Calculated properties

r²SCAN predicts that Pb2FeMoO6 (Fm-3m) has a cell volume per atom of 13 Å3/atom. GGA-PBEsol predicts that CoCu (P-3m1, #164) (at 5 GPa) has a change in cell volume of -2.376 %.